First-principles data

α-cristobalite SiO2(101) with 4.9 single silanols per nm², Mo atom (in ClH3MoO3; bonded to 3 O and Cl, and to 2 O of the surface) of the adsorbed product of the step O-MoCl2(OH)2* + H2O → O-MoCl(OH)3* + HCl (earlier: MoCl5 binds at O-H and loses Cl as HCl, then H2O replaces the grafted group's Cl with OH, releasing HCl (twice)), coverage 0.61 per nm² by HSE06 ΔSCF on r2SCAN+rVV10 geometries (remark: its lab check passed, but had no case like this; its calibration, in a metal, may not carry over; the product may have lower forms; about the mean of a spin-split line; functionals disagree widely; less sure for a transition metal in a compound) → Mo 3d5/2 core-electron binding energy (CEBE) from the adsorbate-free substrate's vacuum level on a scale anchored to one measured line 238.83 eV